r2SCAN+rVV10 run on Gd3MgN [Pm-3m] finished: V/N = 24 A^3/atom
r2SCAN+rVV10 run on La6NbO12 [R-3] finished: maximum on-site magnetic moment = 0.15 μ_B, saturation magnetization = 0.04 T, magnitude of the spin polarisation P at the Fermi energy = 100 %, energetic preference for ferromagnetism over the lowest-lying alternative ordering = 11 meV per magnetic atom
r2SCAN run on GaAlAsP [I212121], neutral Al monovacancy (VAl), under aluminum-rich conditions finished: E_form = 4.9 eV
PBEsol run on HfTi5C5 [C2/m] finished: bulk modulus B0 = 224 GPa
r2SCAN run on L21 AgAuZn2 finished: D_calc = 11.65 g/cm³, decomposition energy ΔEd (compound minus competing phases) = -4 meV/atom, energy of cohesion = 2.45 eV/atom, electronic DOS g(EF) = 0.23 per eV per atom
r2SCAN+rVV10 run on (011)-oriented alpha-strontium cyanamide surface finished: surface energy = 0.5 J/m²
r2SCAN run on (112)-oriented Pd8Sn2As surface [P4/mmm] finished: vacuum work function = 4.7 eV
r2SCAN run on SmErPt [Pnma] finished: V/N = 25 A^3/atom